DFT results

LDA run on MnN (I4/mmm), +2% biaxial strain in the (001) plane finished: computed bandgap = 0.00 eV
rSCAN run on KRhCl₆ (R3̄, no. 148) (remark: doubtful: a missing or small moment may come from starting with too little spin, or none) finished: computed bandgap = 0.00 eV
PBEsol+U run on Li₁₄Mn₂O₉ (P3̄, no. 147), +1% biaxial strain in the (0001) plane finished: total magnetic moment per atom = 0.40 μB/atom
HSE06 run on Re₅Si (Cmmm, no. 65) (remark: doubtful: it includes the strain energy of another functional's geometry) finished: heat of formation = 0.13 eV/atom
PBEsol run on MgAg₂SiTeSe₃ (Cm, no. 8) finished: electron effective mass = 0.11 mₑ
PBEsol+D3(BJ) run on Ca2PbCl6 (P-31m) finished: elastic tensor component C13 = 16.51 GPa, elastic tensor component C33 = 26.70 GPa, elastic tensor component C44 = 9.69 GPa, ν_VRH = 0.306
r2SCAN run on V₃Au (Pm3̄m, no. 221) finished: density of states within about 0.2 eV of the Fermi energy = 1.622 states/eV per atom, mean Fermi velocity ⟨vF⟩ = 2.686 10⁵ m/s
PET-OMat-S (machine-learned potential) run on Cu₂MnGeS₄ (I4̄2m, no. 121) finished: G_VRH = 28.48 GPa, Hill-averaged Young's modulus = 75.57 GPa, elastic tensor component C11 = 97.15 GPa, elastic tensor component C12 = 67.14 GPa, elastic tensor component C13 = 57.97 GPa, elastic tensor component C33 = 94.51 GPa
TASK run on NbRu₅CoAl₅ (I4̄m2, no. 119), at 6 GPa finished: density of states within about 0.4 eV of the Fermi energy = 0.481 states/eV per atom
HISS run on Hf₂Zr₂NbN₅ (R3̄m, no. 166), on the lattice of Hf2Ti2NbN5 finished: computed bandgap = 0.00 eV
PET-OMat-S (machine-learned potential) run on FeGa₅ (I4/mcm, no. 140) finished: compression modulus = 79 GPa
LDA run on GaAsO₃ (R3m, no. 160) finished: heat of formation = -1.73 eV/atom
LDA run on CrMnAs (P4/nmm, no. 129) (remark: doubtful) finished: total magnetic moment per atom = 0.52 μB/atom
r2SCAN run on Ta₂Fe₃Ni₄ (C2/m, no. 12) finished: computed bandgap = 0.00 eV
HSE06+D3 run on C₃H₉BrSn (P2₁/m, no. 11) finished: volume per atom = 12.8 Å^3/atom
r2SCAN run on Au₉In₃Bi₂Sb (R3, no. 146), at 4 GPa finished: density of states within about 0.4 eV of the Fermi energy = 0.319 states/eV per atom
HSE06 run on MgSnSe₂ (P4/nmm, no. 129) finished: optical reflectance for 589 nm light = 48.03 %, refractive index n (λ = 589 nm) = 4.315, refractive index n (λ = 193 nm) = 1.583, k at 193 nm = 1.750
r2SCAN run on Cd₂SnSiAs₄ (Ama2, no. 40) finished: volume per atom = 26.3 Å^3/atom
optB88-vdW run on SrZnO2 (P4/mmm) finished: elastic tensor component C33 = 164.5 GPa, elastic tensor component C44 = 39.44 GPa, ν_VRH = 0.265, vL (polycrystal) = 5.776 km s⁻¹, speed of sound (shear waves, polycrystal) = 3.266 km s⁻¹, θD^el = 446.9 K
TM run on Al₃Se₃S (R3̄m, no. 166) finished: computed bandgap = 0.00 eV
PBEsol run on CrTiNbN₃ (P3m1, no. 156), +1.5% biaxial strain in the (10-10) plane finished: density of states within about 0.2 eV of the Fermi energy = 0.410 states/eV per atom, spin polarization near the Fermi level = -6.19 %, maximum atom-resolved spin moment = 2.012 μB, energy relative to the unstrained structure = 6.637 meV/atom, average in-plane stress (σxx + σyy)/2 (tensile > 0) = 7.621 GPa
evGW0@r2SCAN run on BaYNaSe₃ (Cmcm, no. 63), on the lattice of BaYAgSe3 finished: computed bandgap = 2.86 eV
MACE-MPA-0 (machine-learned potential) run on Ti₄AgAl₅ (P4/mmm, no. 123) finished: elastic tensor component C44 = 71.25 GPa, ν_VRH = 0.291, vL (polycrystal) = 6.624 km s⁻¹, speed of sound (shear waves, polycrystal) = 3.595 km s⁻¹, θD^el = 472.6 K
rVV10 run on MnPd (P4/mmm, no. 123), at 6 GPa (remark: not the ground state; doubtful: the average over energy may be far from the value at the Fermi level itself, and can even change the other way) finished: density of states within about 0.2 eV of the Fermi energy = 0.542 states/eV per atom